DFT results

At the DFT-r2SCAN level, Ta3Nb4Co6 (R-3m) (-1.5% biaxial strain in the (0001) plane) shows a unit cell dimension a of 4.881 Å, a lattice constant c of 26.13 Å, a volumetric mass density of 11.72 g/cm3, a mean NN distance of 2.521 Å, a distance from cobalt to the closest atom in its first coordination shell of 2.383 Å and a maximum distance from Co to its first-shell neighbors of 2.972 Å. At the DFT-r2SCAN level, Ru₅Co₃ (Im3̄m) shows a unit cell dimension a of 5.995 Å, a volumetric mass density of 10.52 g/cm3 and a mean NN distance of 2.596 Å. According to DFT-r2SCAN, LiAs₃O₈ (C2/m) has a unit cell dimension a of 7.901 Å, a unit-cell edge length b of 5.285 Å, a lattice constant c of 6.635 Å, a volumetric mass density of 4.320 g/cm3, a mean NN distance of 1.721 Å and an angle between the a and c axes of the conventional cell of 93.62 °. At the DFT-r2SCAN level, W₃MoSi₂ (Fmm2) (-1% uniaxial strain along [100]) shows a unit cell dimension a of 4.854 Å, a unit-cell edge length b of 8.429 Å, a lattice constant c of 8.436 Å, a volumetric mass density of 13.54 g/cm3, a mean NN distance of 2.509 Å and a distance from tungsten to the closest atom in its first coordination shell of 2.550 Å. At the r2SCAN+D3(BJ) level, V₂Pt₂S₆TeSe (P1) (spins ferromagnetic) shows a unit cell dimension a of 6.599 Å, a unit-cell edge length b of 6.804 Å, a lattice constant c of 6.807 Å, a volumetric mass density of 6.266 g/cm3 and a mean NN distance of 2.363 Å. According to DFT-r2SCAN, CaYCo₂Ga (Imm2) has a unit cell dimension a of 3.953 Å, a unit-cell edge length b of 5.354 Å, a lattice constant c of 8.650 Å, a volumetric mass density of 5.743 g/cm3 and a mean NN distance of 2.570 Å. According to DFT-r2SCAN, NiPt₃Te₄ (Fmmm) has a unit cell dimension a of 7.755 Å, a unit-cell edge length b of 7.909 Å, a lattice constant c of 13.44 Å, a volumetric mass density of 9.302 g/cm3, a mean NN distance of 2.544 Å and a distance from nickel to the closest atom in its first coordination shell of 2.507 Å. According to DFT-PBEsol, Au₆InSb (I4/mmm) has a unit cell dimension a of 5.130 Å, a lattice constant c of 11.35 Å, a volumetric mass density of 15.77 g/cm3 and a mean NN distance of 2.796 Å. According to DFT-r2SCAN, Pd3Au2Al (Cmmm) (-3% biaxial strain in the (001) plane) has a unit cell dimension a of 4.045 Å, a unit-cell edge length b of 12.11 Å, a lattice constant c of 7.530 Å, a volumetric mass density of 13.33 g/cm3, a mean NN distance of 2.683 Å and a distance from palladium to the closest atom in its first coordination shell of 2.630 Å. At the HSE06+D3 level, C22H24S2 (P-1) (at 2 GPa) shows a unit cell dimension a of 4.280 Å, a unit-cell edge length b of 7.610 Å, a lattice constant c of 12.26 Å, a volumetric mass density of 1.478 g/cm3, a mean NN distance of 1.164 Å and a distance from sulfur to the closest atom in its first coordination shell of 1.717 Å. According to DFT-r2SCAN, Ta₂MoO₈ (Cmm2) (+2.4% biaxial strain in the (100) plane) has a unit cell dimension a of 3.740 Å, a unit-cell edge length b of 21.14 Å, a lattice constant c of 3.989 Å, a volumetric mass density of 6.168 g/cm3, a mean NN distance of 1.865 Å and a distance from oxygen to the closest atom in its first coordination shell of 1.711 Å. In the lab, unstrained MnCO3 (rhodochrosite, R-3c) shows a = 4.777, c = 15.66 Å (synthetic) and a density of 3.663 g/cm³. According to DFT-r2SCAN, rhodochrosite (MnCO₃) (R3̄c) (+1% uniaxial strain along [0001]) has a unit cell dimension a of 4.763 Å, a lattice constant c of 15.67 Å, a volumetric mass density of 3.720 g/cm3, a mean NN distance of 1.471 Å, a distance from oxygen to the closest atom in its first coordination shell of 1.292 Å and a maximum distance from O to its first-shell neighbors of 1.292 Å.